Calculated properties

r²SCAN predicts that trigonal Mg6 Pd2 Zn1 (P-3m1) has a modulus of rigidity of 30.5 GPa, a Young's modulus E of 79.2 GPa, a ν of 0.30, a crystal density of 4.40 g cm⁻³, a bulk modulus of 65.1 GPa and a universal anisotropy index A^U of 1.6. r2SCAN+U predicts that Sr4NiO6 (R-3c) has a mean Bader atomic volume of strontium of 16.4 Å³, a mean Bader atomic volume of nickel of 7.1 Å³ and a mean Bader atomic volume of oxygen of 14.0 Å³. r²SCAN predicts that tetragonal As3 Cu4 Sr1 (P4/mmm) has a L* of 71, a redness (a*) of -6, a color parameter b* of -1 and a CIELAB chroma C* of 6. r²SCAN predicts that monoclinic Al1 Au1 Cu4 (C2/m) has a formation energy from the elements of -0.15 eV/atom. HSE predicts that orthorhombic Gd1 K1 Ni1 O3 (Cmcm) has a largest magnitude of the magnetisation integrated over one Gd-centred atomic sphere of 6.86 μB and a largest magnitude of the magnetisation integrated over one Ni-centred atomic sphere of 1.59 μB. r2SCAN+rVV10 gives C28H34N8O8S2 (P-1) a dNN(O–S) of 1.47 angstrom. r2SCAN shifted to the HSE06 gap predicts that monoclinic Cl4 Gd2 Se1 (C2/c) has a threshold energy for direct absorption of 1 per micrometer of 4.05 eV, a calculated energy difference ΔE (absorption onset minus band gap) of 0.04 eV, a threshold energy for direct absorption of 10 per micrometer of 4.43 eV, a 589 nm absorption coefficient due to k-conserving transitions of 0.00 per μm and an ideal solar cell efficiency for a 0.5 μm thick absorber with direct absorption only of 0.0 %. r²SCAN gives tetragonal Ca1 Ni4 P2 Sb1 (P4/mmm) a P 3p orbital occupancy per atom of 4.0 and a mean energy of the filled phosphorus 3p states measured from the Fermi level of -4.73 eV. r²SCAN gives GaAlBi (P-1) an electronic density of states at the Fermi level N(EF) of 0.37 per eV per atom. r²SCAN predicts that tetragonal ordered Mg2.5Zn0.5In4 (I-4) has a formation energy from the elements of -0.03 eV/atom. r2SCAN+rVV10 predicts that monoclinic H1 I1 O4 Zn1 (Cc) has a crystal density of 4.44 g cm⁻³. r²SCAN predicts that triclinic Ag8 Cu1 F6 (P-1) has a local magnetic moment on Cu of 0.74 μB. r2SCAN+rVV10 gives C4H10O (P1) a B/G of 2.28, a longitudinal wave velocity of 4.07 km s⁻¹, a transverse sound velocity of 2.14 km s⁻¹, a mean sound speed of 2.39 km s⁻¹, a ΘD of 367 K and a κph,min of 1.2 W/mK. r²SCAN predicts that monoclinic Ni3 Pd2 Se8 (C2/m) has a formation energy from the elements of -0.28 eV/atom. r²SCAN gives monoclinic Cu1 Ga2 Mg2 (C2/m) a L* of 82, a redness (a*) of 2, a color parameter b* of -9 and a CIELAB chroma C* of 9. r2SCAN+rVV10 gives monoclinic Ge1 Ir1 Se4 (C2/m) an electronic density of states at the Fermi level N(EF) of 0.78 per eV per atom. r²SCAN predicts that orthorhombic Ge4 V3 Zr2 (Pnma) has a magnetic polarization J of 0.067 T and a spin polarization at the Fermi level of 19 %. r2SCAN shifted to the HSE06 gap predicts that orthorhombic Cs1 F6 Na1 Ti1 (Pbcm) has a threshold energy for direct absorption of 1 per micrometer of 7.21 eV, a calculated energy difference ΔE (absorption onset minus band gap) of 0.15 eV, a threshold energy for direct absorption of 10 per micrometer of 7.54 eV, a 589 nm absorption coefficient due to k-conserving transitions of 0.00 per μm and an ideal solar cell efficiency for a 0.5 μm thick absorber with direct absorption only of 0.0 %. r²SCAN predicts that HfNiIrZn (I-4m2) has a L* of 77, a redness (a*) of 2, a color parameter b* of 6 and a CIELAB chroma C* of 7. r2SCAN shifted to the HSE06 gap predicts that monoclinic Si (C2/m) has a calculated energy difference ΔE (absorption onset minus band gap) of 0.84 eV, a threshold energy for direct absorption of 10 per micrometer of 2.88 eV, a 589 nm absorption coefficient due to k-conserving transitions of 2.4 per μm and an ideal solar cell efficiency for a 0.5 μm thick absorber with direct absorption only of 12.3 %. HSE predicts that orthorhombic Cs1 Rb1 Se3 (Cmc21) has a calculated Eg of 1.70 eV. r²SCAN gives rhombohedral Cu4 Ge1 P10 (R3m) an electron effective mass in the ab plane of 0.23 m_0 and a conduction-band effective mass along c of 0.24 m_0. r2SCAN+rVV10 gives C3H12CuN2O9S (P-1) a density of states effective mass for electrons of 12 m_0, a Nc at 300 K of 1.1e+21 cm^-3, an energy of the next same-spin conduction band above the lowest conduction band of 0.02 eV, an energy separation to the opposite-spin conduction band minimum of 2.47 eV, a mh of 25 m_0 and a hole DOS mass mdh of 9.9 m_0. r2SCAN+U+rVV10 gives triclinic F8 Ge2 Mo1 (P-1) a modulus of rigidity of 13.1 GPa, a Young's modulus E of 33.2 GPa, a ν of 0.26, a crystal density of 4.19 g cm⁻³, a bulk modulus of 21.9 GPa and a universal anisotropy index A^U of 1.5.